## free-standing (010) slab of polar orthorhombic (Pca21) ZrO2 with 6 cation layers, polar axis c, at -3% biaxial strain, bare
one-shot HSE06 on r2SCAN+rVV10 orbitals and geometries results
remark: not checked against measurements; it may have no barrier to the lower form; only metastable
surface energy (mean of both faces, relative to the equally strained crystal): 1.74 J/m²
energy relative to the unstrained bulk monoclinic (P21/c) phase: 593.2 meV per cation

## amorphous Ga-Zn oxide (Ga:Zn = 2:1), O atom (bonded to 3 Ga; to 3 Ga and 1 Zn without the defect; 2.28 Å from the defect) at interstitial H (charge -1; as a hydroxyl; nearest metals Ga at 2.4 Å, Zn at 2.4 Å, Zn at 2.5 Å, Ga at 3.0 Å and Ga at 3.4 Å)
LAK on r2SCAN geometries results
remark: such values missed their lab check; a learned potential made the glass; metals trap two of the electrons; includes a lasting rearrangement of the glass
oxygen-17 quadrupolar coupling C_Q: 4.47 MHz

## substitutional indium (In_Al) near the interface in an amorphous Al2O3-on-InGaZnO4 stack, both layers amorphous, 2.0 Å into the amorphous Al2O3 from interface 2, at a site bonded to 4 O
TASK results
remark: one site in one model; shallow levels aren't counted
stable charge q between the valence and conduction band edges of a-InGaZnO4: 0.00 e

## slab of hexagonal wurtzite ZnO(0001) in contact on both sides with the (0001) surface of short-circuited titanium electrodes, 8 cation planes thick, hcp Ti strained to fit the film, single domain, planes counted from the interface that the polarization points away from
r2SCAN+rVV10 results
remark: not checked against measurements; an electrode reconstructed; an interface reacted
polar cation–anion off-centring along the film normal in cation layer 7: 0.71 angstrom
polar cation–anion off-centring along the film normal in cation layer 8: -2.66 angstrom

## clean Ru(0001) surface, band of the scissor of CH2 bonded to C and two Ru (2 modes per cell) at the reacting site after the step Et* → CH2=CH2* + H* (earlier: Et is adsorbed alone), 1.0 nm² cell
DFT (PBEsol) results
remark: such values missed their lab check in r2SCAN+rVV10; the product may have lower forms
mean harmonic wavenumber weighted by IR intensity: 1396 cm^-1

## Zn-substituted Si3Ge (P-4m2, 6.25% of Ge atoms replaced, dopant density 7.5×10²⁰ cm⁻³), ordered alloy, periodic array of neutral dopants, at the undoped r2SCAN lattice, no spin-orbit coupling
HSE06 on r2SCAN geometries results
remark: this method missed its lab check
calculated bandgap shift upon doping, measured between the host-like band edges: -0.227 eV

## gallium(III) nitride, interstitial Mo, charge +2, spin 1, about Cs symmetry, nucleus: Ga with 4 N at 1.83 to 2.06 Å and 1 Mo at 2.43 Å, 2.43 Å from the atom with the most spin, mean of 2 alike
HSE06 hybrid DFT results
remark: the isotropic part lacks core polarization
⁶⁹Ga isotropic hyperfine coupling: -30.5 MHz
⁶⁹Ga anisotropic hyperfine parameter b (A∥ = a + 2b): 4.36 MHz

## SiO2 on the polar planes of SiC (4H polytype), O atom (bonded to 1 Si at 1.59 Å and 1 Sb at 1.94 Å with an angle of 142°; bonded to the added Sb; 4.8 Å into the amorphous SiO2 from the interface at the Si face (0001) of 4H-SiC) at a Si dangling bond (backed by three O) with Sb in place of the Si (charge 0; 4.8 Å into the amorphous SiO2 from the interface at the Si face (0001) of 4H-SiC) in a stack
PBEsol ΔSCF on HSE06 geometries results
remark: atoms' shifts narrowly missed their lab check; one small model of the interface
O 1s core-level shift relative to the same atom in the defect-free structure: -0.92 eV
O 1s binding-energy shift excluding final-state screening, vs. the same atom with no defect: -0.30 eV
core-hole screening contribution to the O 1s shift with respect to the same atom in the absence of the defect: -0.62 eV

## bare Al(111) surface, ordered monolayer of the alcohol C10H5F17O (R-OH → RO* + ½ H2, R = 1H,1H,2H,2H-perfluorodecyl)
BEEF-vdW on rev-vdW-DF2 geometries results
remark: this kind of calculation missed its lab check
grafting density giving the lowest per-molecule energy (of 2.42, 2.9 and 3.63): 2.42 molecules/nm²

## Si-alloyed BaTiO3 perovskite with 1 Si on the Ti sublattice per 8 formula units, stress-free, space group Cm, pseudocubic axes a ≤ b ≤ c, single domain at 0 K and fixed strain
r2SCAN+rVV10 with PBEsol's Born charges and ε∞ results
remark: this method missed its lab check; functionals give different forms of the perovskite cell; functionals disagree over twofold along one direction; functionals disagree on how polar it is; the cell is polar, so this may be a frozen ferroelectric's response
middle principal value of the diagonalised static permittivity tensor: 30.0
largest principal static dielectric constant: 66.0

## O interstitial in amorphous In-Ga-Zn-O (In:Ga:Zn = 2:1:1), at a site where it rests at charge 0 as a peroxide ion, with O bonded to Ga at 2.05 Å, In at 2.49 Å, In at 2.60 Å, and O bonded to In at 2.15 Å, In at 2.21 Å
HSE06 hybrid DFT results
remark: a learned potential made the glass; not checked against measurements, and a related check on crystals missed; a single hole may be bound too weakly; one site in one model; includes a lasting rearrangement of the glass; a lower form of another sort isn't counted
(0/1-) CTL below the CBM: 0.01 eV
(0/1-) CTL above the VBM: 2.30 eV

## ordered Hf0.5Zr0.5O2 (Pc), defect pair of substitutional La on the Zr site and substitutional La on the Zr site, polar orthorhombic phase, Hf and Zr in alternate (001) planes, charge -1, spin 1/2, about C1 symmetry, nucleus: Hf with 7 O at 2.00 to 2.36 Å, 2.08 Å from the atom with the most spin
PBEsol on HSE06 geometries results
remark: this charge is never the stable one
Voronoi spin population of the atom: -0.007 electrons